Computed values

Task: estimate the rev-vdW-DF2//r²SCAN+rVV10 result for the etch step (*Ge)(*Si)(*SiH)SiF + HF(g) → (*Ge)(*SiH)SiF2 + *SiH (HF breaking the Si-Si back bond; Ge in place of one of the site's Si neighbours) on (2×1) Si(100) with H on every dimer atom, one each (in-plane supercell area: 1.18 nm2) (remark: r2SCAN+rVV10 missed its lab check on barriers).
Answer: intrinsic barrier from the adsorbed state 1.52 eV, E$_{TS}$ − E$_{separated}$ reactants 1.18 eV and reverse barrier 1.96 eV

Task: estimate the rev-vdW-DF2//r²SCAN+rVV10 result for the reaction O-H* + YCp3 → O-Y(C5H5)2* + CpH (first ligand exchange) on α-cristobalite SiO$_2$(101) terminated by 4.9 non-geminal single silanol groups per nm² (1.63 nm² simulation cell) (remark: r2SCAN+rVV10 missed its lab check on barriers).
Answer: forward reaction barrier from the adsorbed state 0.59 eV, E$_{TS}$ − E(separated reactants) -0.70 eV, E$_a$,rev (from adsorbed products) 0.64 eV and overall energy barrier including desorption (largest rise from any state to a later one) 0.66 eV

Q: What does rev-vdW-DF2//r²SCAN+rVV10 give for the reaction Me* → CH2* + H* (ligand's decomposition on a metal; following CH4 → Me* + H) on unpassivated Mo(110) surface (1.12 nm² simulation cell)?
A: The E$_a$ is 0.65 eV and the reverse barrier is 0.82 eV.

Q: What does PBE0-D3(BJ) on r²SCAN+rVV10 geometries give for the reaction Si-H + H2 → Si-H + H2 of one molecule with one Si-H bond in a-Si:H (10% H, H$_{12}$Si$_{108}$ cell) (attack on Si at one representative 1.5 Å bond, its nearest-neighbour distances being 1.50 Å to H and 2.33, 2.35 and 2.48 Å to Si, with the outgoing H attached to 1 Si) (remark: barely checked against measurements; a learned potential made the glass; other bonds change too; probably about 0.2 eV too low, to judge by coupled cluster on molecules)?
A: The barrier height from the molecule's lowest-energy configuration adjacent to the bond is 2.31 eV.

Q: What does RPBE//r²SCAN+rVV10 give for the reaction O-AlMeCl* + H2O → O-AlCl(OH)* + CH4 (co-reactant's ligand exchange; following O-H* + AlMe2Cl → O-AlMeCl* + CH4; the grafted Al is bonded to one O and two OH of the surface) on hydroxylated (0001) surface of α-Al$_2$O$_3$ with a bridging OH density of 15.3 nm⁻² (1.37 nm² simulation cell) (remark: r2SCAN+rVV10 missed its lab check on barriers)?
A: The forward reaction barrier from the adsorbed state is 0.76 eV, the E$_{TS}$ − E(separated reactants) is 0.52 eV and the E$_a$,rev (from adsorbed products) is 2.23 eV.

Task: estimate the HSE06-D3(BJ)//r²SCAN+rVV10 result for the etch step (*Ge)(*GeH)(*Si)Si(OH) + HBr(g) → (*Ge)(*GeH)(*Si)SiBr + H2O(g) (HBr replacing OH) on Si0.5Ge0.5(100), with OH on each dimer's Si and H on its Ge, on alternate sides of the row (at the Si that starts bonded to O at 1.66, Si at 2.36, Ge at 2.40 and Ge at 2.47 Å, whose 1.66 Å bond breaks, 1.22 nm² cell) (remark: r2SCAN+rVV10 missed its lab check on barriers; one random arrangement of the alloy).
Answer: ΔE‡ relative to the adsorbed reactants 0.64 eV, energy of the transition state with respect to the infinitely separated reactants 0.15 eV and E$_a$,rev (from adsorbed products) 0.96 eV

Q: What does rev-vdW-DF2//r²SCAN+rVV10 give for the ligand transfer Cl* + Sn(acac)2 → acac* + SnCl(acac), which hands acac to a top Hf atom (originally bonded to 4 O and 3 Cl) on chlorinated monoclinic HfO2(-111), with 9.2 Cl per nm² (1.31 nm² cell) (remark: r2SCAN+rVV10 missed its lab check on barriers; a lower path may exist; includes the strain of a crowded layer; the saddle may be that of another motion)?
A: The intrinsic barrier from the adsorbed state is 1.16 eV, the E$_{TS}$ − E$_{separated}$ reactants is 0.55 eV and the overall barrier including desorption (largest rise from any state to a later one) is 1.16 eV.

Q: What does HSE06-D3(BJ)//r²SCAN+rVV10 give for the reaction H2S(g) → SH* + H* (dissociative adsorption) at two bonded surface atoms (bare Ge and bare Ge) on otherwise H-covered Ge(110) (1.36 nm² cell) (remark: r2SCAN+rVV10 missed its lab check on barriers)?
A: The forward reaction barrier from the adsorbed state is 0.51 eV, the E$_{TS}$ − E(separated reactants) is -0.30 eV and the reverse barrier is 1.62 eV.

Q: What does ωB97M-V//r²SCAN+rVV10 give for the reaction NH3(g) → NH2* + H* (dissociative adsorption; NH2 goes to the Ga atom and H to the N atom) at two bonded surface atoms (bare Ga and bare N) on clean GaN(10-10), strained by −3.0% in its plane (1.24 nm² cell) (remark: r2SCAN+rVV10 missed its lab check on barriers)?
A: The forward reaction barrier from the adsorbed state is 1.00 eV, the E$_{TS}$ − E(separated reactants) is -0.72 eV and the reverse barrier is 1.86 eV.

Q: What does optB88-vdW//r²SCAN+rVV10 give for the reaction Mo(CO)6 → Mo(CO)5* + CO* on bare cubic TaN(100), distorted (1.54 nm² periodic slab model) (remark: r2SCAN+rVV10 missed its lab check on barriers; a structure isn't fully relaxed; its electronic state is in doubt; the ideal slab's distortion is peculiar to this cell; the saddle may be that of another motion)?
A: The transition-state energy relative to the adsorbed state is 0.50 eV and the energy of the transition state with respect to the separated reactants is -2.52 eV.

Q: What does rev-vdW-DF2//r²SCAN+rVV10 give for the reaction N-H* + N-HfCl3* → (N)2HfCl2* + HCl (later ligand exchange; following N-H* + HfCl4 → N-HfCl3* + HCl; the grafted Hf is bonded to one N and three NH2 of the surface) on beta-Si$_3$N$_4$ (0001) surface, 6.0 NH$_2$/nm² + 6.0 NH/nm² (1.50 nm² simulation cell) (remark: r2SCAN+rVV10 missed its lab check on barriers)?
A: The E$_a$ is 1.14 eV, the E$_a$,rev (from adsorbed products) is 0.11 eV and the overall energy barrier including desorption (largest rise from any state to a later one) is 1.42 eV.

Task: estimate the r²SCAN+rVV10 result for the reaction C2H3O2* + H2O → AcOH + OH* at a full inhibitor layer of acetic acid (bound by AcOH → C2H3O2* + ½ H2; 7.6 per nm²) on bare Ru(0001) slab (1.57 nm² periodic slab model) (remark: this method missed its lab check on layers' densities and losses; includes a rearrangement of the surface).
Answer: transition-state energy relative to the adsorbed state 1.33 eV

Task: estimate the HSE06-D3(BJ)//r²SCAN+rVV10 result for the reaction AsH3(g) → AsH2* + H* (dissociative adsorption) at the two atoms of one dimer (bare Si and bare Si) on clean Si(001)-(2×1) with one P substituted at the closest like top-layer site that is not bonded to the reaction site (2.36 nm² simulation cell) (remark: r2SCAN+rVV10 missed its lab check on barriers; the adsorbed state is at another site).
Answer: forward reaction barrier from the adsorbed state 0.69 eV

Q: What does rev-vdW-DF2//r²SCAN+rVV10 give for the reaction Hf(NEtMe)4 → C12H31HfN4* + H* (by C-H scission; Hf(NEtMe)4 = tetrakis(ethylmethylamido)hafnium) on bare W(110) slab (1.13 nm² periodic slab model) (remark: r2SCAN+rVV10 missed its lab check on barriers; crowded by its periodic images)?
A: The transition-state energy relative to the adsorbed state is 0.41 eV and the energy of the transition state with respect to the separated reactants is -2.83 eV.

Task: estimate the RPBE//r²SCAN+rVV10 result for the reaction SiH2(g) → SiH2* (addition to dangling bonds; the Si atom bridges the two sites) at two neighbouring atoms of a step's edge (bare Si and bare Si) on otherwise H-covered 4H-SiC(000-1) with bilayer steps (2.62 nm² cell) (remark: r2SCAN+rVV10 missed its lab check on barriers; a spin crossing wasn't calculated; the saddle may be that of another motion).
Answer: forward reaction barrier from the adsorbed state 0.02 eV and reverse barrier 1.58 eV

Q: What does rev-vdW-DF2//r²SCAN+rVV10 give for the etch step *NH2 + *NH → *N + NH3(g) (NH3 forming from NH2 and a neighbouring NH; once the site has reacted with 3 HCl) on bare AlN(10-10) (0.93 nm² cell) (remark: not checked against measurements; the initial surface may have a lower form)?
A: The E$_a$ is 2.96 eV and the reverse activation barrier relative to the adsorbed products is 0.29 eV.

Q: What does optB88-vdW//r²SCAN+rVV10 give for the reaction O-H* + Ru(EtCp)2 → O-Ru(EtCp)* + EtCpH (Ru(EtCp)2 = bis(ethylcyclopentadienyl)ruthenium) at a full inhibitor layer of (dimethylamino)trimethylsilane (bound by SiMe3(NMe2) + H* → SiC3H9* + C2H7N; 3.9 per nm²) on amorphous Ta$_2$O$_5$ with 4.7 OH/nm² (1.27 nm² periodic slab model) (remark: not checked against measurements; crowded by its periodic images; from a constrained structure, not a true saddle; one patch of a glass that a learned potential made; the slab has a lower form)?
A: The transition-state energy relative to the adsorbed state is 6.84 eV.

Task: estimate the r²SCAN+rVV10 result for the reaction MoO2Cl2 → MoO2Cl* + Cl* (dissociative adsorption) on unpassivated Ti(0001) surface (1.19 nm² simulation cell) (remark: this method missed its lab check on barriers; a higher saddle may lie on the way; a lower path may exist; other bonds change too; r2SCAN+rVV10's magnetism here may be an artefact; the saddle covers only a later part of the step).
Answer: activation barrier from the start of the path 0.23 eV, E$_{TS}$ − E(separated reactants) -9.21 eV and reverse barrier 0.32 eV

Q: What does RPBE//r²SCAN+rVV10 give for the reaction PH3(g) → PH2* + H* (dissociative adsorption; PH2 goes to the Si atom and H to the Ge atom) at the two atoms of one dimer (bare Si and bare Ge) on clean 2×1 surface of pseudomorphic Si$_{0.75}$Ge$_{0.25}$(001) with the Si in-plane lattice parameter (in-plane strain −1.0%) (2.36 nm² simulation cell) (remark: r2SCAN+rVV10 missed its lab check on barriers; one random arrangement of the alloy)?
A: The forward reaction barrier from the adsorbed state is 0.87 eV, the E$_{TS}$ − E(separated reactants) is 0.19 eV and the reverse barrier is 1.37 eV.

Task: estimate the ωB97M-V//r²SCAN+rVV10 result for the reaction O-H* + MoCp2H2 → O-MoH2(C5H5)* + CpH (MoCp2H2 = bis(cyclopentadienyl)dihydridomolybdenum) on m-ZrO$_2$($\bar{1}$11) hydroxylated with 4.5 bridging OH nm⁻² (1.33 nm² periodic slab model) (remark: r2SCAN+rVV10 missed its lab check on barriers; includes a rearrangement of the surface; its electronic state is in doubt).
Answer: transition-state energy relative to the adsorbed state 2.07 eV

Task: estimate the HSE06-D3(BJ)//r²SCAN+rVV10 result for the reaction SiH3CH3(g) → SiH2CH3* + H* (dissociative adsorption; SiH2CH3 goes to the As atom and H to the Si atom) at the two atoms of one dimer (bare Si and bare As) on adsorbate-free Si(001)-(2×1) (2.36 nm² simulation cell) (remark: r2SCAN+rVV10 missed its lab check on barriers; its electronic state is in doubt).
Answer: forward reaction barrier from the adsorbed state 0.71 eV, E$_{TS}$ − E(separated reactants) 0.07 eV and reverse barrier 1.59 eV

Task: estimate the RPBE//r²SCAN+rVV10 result for the etch step *CuI + *I → CuI2(g) (the Cu is an adatom, and takes I from the terrace) on Cu(111) + 1.1 I nm⁻² (terrace) (in-plane supercell area: 0.88 nm2) (remark: not checked against measurements).
Answer: E$_a$ 0.07 eV and reverse activation barrier relative to the adsorbed products 0.25 eV

Task: estimate the r²SCAN+rVV10 result for the reaction Mo(cht)(CO)3 → C10H7MoO3* + H* (by C-H scission, on the surface's metal atoms; Mo(cht)(CO)3 = tricarbonyl(cycloheptatriene)molybdenum) at a full inhibitor layer of butanal (bound by butanal → C4H7O* + ½ H2; 5.6 per nm²) on bare TiN(100) slab (1.78 nm² periodic slab model) (remark: not checked against measurements; a higher saddle may lie on the way; its electronic state is in doubt).
Answer: transition-state energy relative to the adsorbed state 4.06 eV

Q: What does r²SCAN+rVV10 give for the reaction CH3* + H* → CH4(g) (recombinative desorption) at two bonded surface atoms (Ga-CH3 and As-H) on otherwise adsorbate-free Al$_{0.5}$Ga$_{0.5}$As(110) surface (1.36 nm² simulation cell) (remark: this method missed its lab check on barriers; a higher saddle may lie on the way; one random arrangement of the alloy)?
A: The E$_a$ is 1.54 eV and the E$_a$,rev (from adsorbed products) is 1.87 eV.

Task: estimate the r²SCAN on r²SCAN+rVV10 geometries result for the reaction Al-O + H2O → Al-OH + H-O of one molecule with one Al-O bond in amorphous Al2SiO5 (at the bond with the lowest transition state found) (remark: barely checked against measurements; a learned potential made the glass; probably about 0.2 eV too low, to judge by coupled cluster on molecules; the search is unsure in glasses with a metal; a higher saddle may lie on the way).
Answer: barrier height from the molecule's lowest-energy configuration adjacent to the bond 0.53 eV

Q: What does rev-vdW-DF2 on r²SCAN+rVV10 geometries give for the reaction P=O + H2O → P(OH)-OH of one molecule with one P=O bond in BPSG (Si$_{28}$B$_6$P$_4$O$_{75}$ model, Si:B:P = 14:3:2) (one reacting P=O bond (1.45 Å, chosen for a low TS), attacked P center bonded to 4 O in all, the bond's O to 1 P) (remark: barely checked against measurements; the glass is a bond-switching model; other bonds change too; probably about 0.2 eV too low, to judge by coupled cluster on molecules; the highest of 2 saddles; includes the molecule's move from another atom, where it may react more easily; a higher saddle may lie on the way)?
A: The barrier height from the molecule's lowest-energy configuration adjacent to the bond is 0.52 eV.